Computed values

DFT-r2SCAN run on atom of carbon in place of silicon at the coincidence boundary between Si-terminated (111) NiSi2 and Ta-terminated (0001) TaN of the WC structure type, substituting for Si 0.3 Å from the interface plane, one solute atom per 0.88 nm², matched at 7:12 surface cells, rotated by 10.9°, TaN strained by -1% and -1% (remark: not checked against measurements; an idealized interface, with no sites tried inside the TaN; the solute relaxes over 1 Å off that site) finished: segregation energy from its most stable form, off the lattice sites beside an empty Si site, in bulk NiSi2 (negative if bound) = -1.30 eV